Simulation summary

| crystal | space group | functional | D(E) averaged from about 0.4 eV below to about 0.4 eV above EF [states/eV per atom] |
|---|---|---|---|
| ZrNb4C3 | No. 194 | r2SCAN meta-GGA | 0.519 |